crystal	system	theory	remark	¹⁷O NMR quadrupolar coupling parameter C_Q [MHz]	EFG asymmetry parameter η
a-InGaZnO4 cooled at a rate of 3 × 10¹² K/s	O atom (bonded to 3 In and 1 Zn; 3.47 Å from the defect) at an O vacancy holding one H (charge -1; as H on metal; the missing O was bonded to 1 In, 1 Ga and 2 Zn; nearest metals Ga at 1.7 Å, Zn at 1.9 Å, In at 2.4 Å, Zn at 2.5 Å and Ga at 3.5 Å)	r2SCAN	such values missed their lab check; a learned potential made the glass; it may ionize in a larger cell; metals trap two of the electrons, and in HSE06 such forms are almost never as stable as charge +1	2.23	0.85